Simulation summary

| Crystal | Space group | Case | Method | Remark | Result |
|---|---|---|---|---|---|
| K6InTe4Cl | P63mc | - | r2SCAN+rVV10 | - | highest phonon frequency 189 cm-1; highest longitudinal phonon frequency at gamma 189 cm-1; mean phonon frequency 98 cm-1; Debye temperature of the mean phonon frequency 188 K; widest phonon gap 0 cm-1; zero point energy 18.2 meV/atom |
| monoclinic BiSb$_7$Te$_{12}$ | C2/m, #12 | - | r2SCAN+SOC | The undoped crystal's own electrons and holes change the coefficient by 10 μV/K or more up to 10¹⁸ per cm³ at 300 K, up to 10¹⁹ at 600 K and up to 10²⁰ at 900 K, and the second set's often at heavier doping and lower temperature too. Those values hang on the gap, and on giving electrons and holes the same relaxation time. r2SCAN usually makes a gap too narrow. In the DFT code and without spin-orbit coupling, HSE06 gives these bands a gap of 0.48 eV | undoped carriers of each sign (300 K) 6.4e+17 per cm³; undoped carriers of each sign (600 K) 8.9e+18 per cm³; undoped carriers of each sign (900 K) 3.1e+19 per cm³ |
| rhombohedral Ba$_7$Zr(BO$_3$)$_6$ | R$\bar{3}$, #148 | T/K = 300 | DFT-r2SCAN | - | median free path (heat carriers) 12 nm; median speed (heat carriers) 2.0 km/s; median lifetime (heat carriers) 6.7 ps |
| monoclinic SrLaAlS$_4$ | P2$_1$/m, #11 | CB electrons | HSE06+SOC | - | highest power factor over relaxation time (with a coefficient of at least 100 microvolt per K, 300 K) 3.1 ×10¹⁰ W/(m K² s) |
| orthorhombic Sr$_3$In$_2$P$_4$ | Pnnm, #58 | - | r2SCAN+rVV10 | - | vibrational free energy (50 K) 31 meV/atom; vibrational free energy (100 K) 27 meV/atom; vibrational free energy (200 K) 7 meV/atom; vibrational free energy (298 K) -23 meV/atom; vibrational free energy (600 K) -159 meV/atom; vibrational free energy (1000 K) -399 meV/atom |
| orthorhombic magnesium hydroxyfluoride | Pnma, #62 | - | DFT-r2SCAN | without LO-TO splitting | highest zone-center phonon 3814 cm⁻¹ |
| tetragonal CoGaAlO$_4$ | P4$_1$22, #91 | T/K = 300 | r2SCAN+U | - | frequency below which heat is carried (50%) 74 cm-1; frequency below which heat is carried (90%) 131 cm-1 |
| gittinsite (CaZrSi$_2$O$_7$) | - | - | DFT-r2SCAN | signs depend on the cell's orientation | second-harmonic coefficient (d22) -1.36 pm/V; second-harmonic coefficient (d14) -1.29 pm/V; second-harmonic coefficient (d23) 0.83 pm/V; second-harmonic coefficient (d16) 0.14 pm/V |